DFT results

We ran r2SCAN+rVV10 on CaCdZn3Se5 in No. 44 and found that its hole mass (harmonic mean over directions) is 0.764 m_e.
When Hg2Zn2Se3S in No. 5 is calculated with r2SCAN, the hole mass (harmonic mean over directions) is 0.154 m_e, the highest zone-centre vibration of the computed cell is 299.1 cm⁻¹ and the energy of mixing from HgZnS2 and HgZnSe2 in the I-42d structure is 3.109 meV/atom.
When Rb3CO3F in No. 176 is calculated with r2SCAN (remark: doubtful), the hole mass (harmonic mean over directions) is 4.873 m_e.
We ran PBEsol on YSc4InN6 in No. 47 and found that its hole mass (harmonic mean over directions) is 0.396 m_e, its shear modulus (Hill average) is 136.6 GPa, its Young's modulus (Hill average) is 332.9 GPa, its Poisson's ratio (Hill average) is 0.218 and its longitudinal speed of sound in a polycrystal is 8.365 km/s.
We ran TASK on Ba4As5P7 in P1 (remark: doubtful) and found that its hole mass (harmonic mean over directions) is 1.060 m_e.
When BeSiSb2 in No. 122 is calculated with r2SCAN, the hole mass (harmonic mean over directions) is 0.170 m_e, the shear modulus (Hill average) is 44.58 GPa, the Young's modulus (Hill average) is 108.0 GPa, the elastic constant C11 is 106.5 GPa and the elastic constant C12 is 40.98 GPa.
When RbCsAg3AuP2 in No. 8 is calculated with r2SCAN, the hole mass (harmonic mean over directions) is 0.370 m_e, the highest zone-centre vibration of the computed cell is 416.0 cm⁻¹ and the energy of mixing from RbCsAu4P2 and RbCsAg4P2 in the I-4m2 structure is -2.775 meV/atom.
We ran r2SCAN+D3(BJ)-ATM on SrCaAlNbO6 in No. 216 and found that its hole mass (harmonic mean over directions) is 1.155 m_e and its highest zone-centre vibration of the computed cell is 884.5 cm⁻¹.
We ran PBEsol on Li5NI2 in Immm (remark: doubtful) and found that its hole mass (harmonic mean over directions) is 2.920 m_e.
We ran r2SCAN on Rb2LiTeH in P4/mmm and found that its hole mass (harmonic mean over directions) is 0.642 m_e.
We ran HSE12s on CsRb3TlBr5 in P1 (remark: doubtful) and found that its hole mass (harmonic mean over directions) is 1.329 m_e.
We ran SCAN+rVV10 on TiAs2O6Br2 in No. 147 (remark: doubtful) and found that its hole mass (harmonic mean over directions) is 2.532 m_e.
We ran LDA on Na3TaS4 (sodium tetrathiotantalate) in No. 215 and found that its hole mass (harmonic mean over directions) is 3.747 m_e.
We ran r2SCAN on LaTaN2O in No. 46 and found that its hole mass (harmonic mean over directions) is 1.467 m_e.
When Cs2Hg3Ti2S8 in P-1 is calculated with r2SCAN (remark: doubtful), the hole mass (harmonic mean over directions) is 2.707 m_e.
When Cs3RbH4Se4 in No. 1 is calculated with HSE06, the hole mass (harmonic mean over directions) is 1.032 m_e and the energy of mixing from CsHSe and RbHSe in the P-1 structure is 3.117 meV/atom.
When MgHgO2 in R-3m is calculated with vdW-DF-C09, the hole mass (harmonic mean over directions) is 1.317 m_e, the elastic constant C11 is 142.8 GPa, the elastic constant C12 is 47.47 GPa, the elastic constant C13 is 55.57 GPa and the elastic constant C33 is 395.7 GPa.
We ran r2SCAN on Na2LiN9 in C2/m and found that its hole mass (harmonic mean over directions) is 2.195 m_e, its highest zone-centre vibration of the computed cell is 2197 cm⁻¹ and its energy of mixing from LiN3 and NaN3 in the C2/m structure is 7.559 meV/atom.
We ran LDA on Pb2LaTaO6 in No. 148 (remark: doubtful) and found that its hole mass (harmonic mean over directions) is 0.881 m_e.
We ran mTASK on In3PSb2 in Imm2 and found that its hole mass (harmonic mean over directions) is 0.080 m_e.
When CuGa3P2Se2 in P-4m2 is calculated with r2SCAN, the hole mass (harmonic mean over directions) is 0.316 m_e.
We ran PBEsol on TaBiV2O10 in No. 38 (remark: doubtful) and found that its hole mass (harmonic mean over directions) is 1.899 m_e.
We ran PBEsol on Mg2ZnCd3Se4Te2 in No. 8 and found that its hole mass (harmonic mean over directions) is 0.293 m_e, its shear modulus (Hill average) is 15.34 GPa, its Young's modulus (Hill average) is 41.50 GPa, its highest zone-centre vibration of the computed cell is 304.9 cm⁻¹, its energy of mixing from MgZn2Se2Te and MgCd2Se2Te in the P3m1 structure is 6.491 meV/atom and its Poisson's ratio (Hill average) is 0.352.
We ran HISS on ScAsO4 (scandium arsenate) in No. 60 and found that its hole mass (harmonic mean over directions) is 4.693 m_e.
When Cs4OBrI in I4mm is calculated with r2SCAN (remark: doubtful), the hole mass (harmonic mean over directions) is 1.092 m_e.
When RbAsS2 in No. 9 is calculated with LDA (remark: doubtful), the hole mass (harmonic mean over directions) is 2.004 m_e.
We ran r2SCAN on La2TeSeHF in Imm2 (remark: doubtful) and found that its hole mass (harmonic mean over directions) is 0.659 m_e.
When LiThNS in No. 166 is calculated with optB88-vdW, the hole mass (harmonic mean over directions) is 1.093 m_e.
When scheelite LuNbO4 in I41/a is calculated with PBEsol, the hole mass (harmonic mean over directions) is 1.919 m_e.
When AsTeS2 in No. 1 is calculated with optB86b-vdW (remark: doubtful), the hole mass (harmonic mean over directions) is 0.383 m_e.
We ran PBEsol on Cs2AgRhH6 in No. 164 and found that its hole mass (harmonic mean over directions) is 1.509 m_e, its shear modulus (Hill average) is 9.53 GPa, its Young's modulus (Hill average) is 24.84 GPa, its elastic constant C11 is 30.06 GPa and its elastic constant C12 is 12.86 GPa.
We ran r2SCAN on In2Ga2S2TeSe in No. 6 (remark: doubtful: it relaxed to a cell whose proportions differ from the given one's by over 8%) and found that its hole mass (harmonic mean over directions) is 0.663 m_e.